Crystal  Space group  Method  Formation energy [eV per atom]
Cu₄OI₂  Ccce  r2SCAN+rVV10  -0.17
CrAu₇Bi  R3m  DFT (r2SCAN)  -0.01